Computed values

Q: What does PBEsol give for sodium antimonate [R$\bar{3}$] (using the NaBiO$_3$ cell parameters)?
A: The hole eff. mass (directional harmonic avg.) is 4.577 m0.

Q: What does PBE give for Y$_2$InN$_3$ [I4/mmm]?
A: The hole eff. mass (directional harmonic avg.) is 0.369 m0.

Q: What does PBEsol give for ordered AlAs$_{0.25}$P$_{0.75}$ [P$\bar{4}$3m]?
A: The hole eff. mass (directional harmonic avg.) is 0.311 m0, the polycrystalline shear modulus in the Voigt-Reuss-Hill approximation is 44.09 GPa, the Young's modulus (Voigt–Reuss–Hill average) is 112.4 GPa, the elastic constant C$_{11}$ is 122.7 GPa and the elastic constant C$_{12}$ is 63.25 GPa.

Q: What does PBE give for tetragonal zircon bismuth vanadate [I4$_1$/amd]?
A: The hole eff. mass (directional harmonic avg.) is 0.885 m0.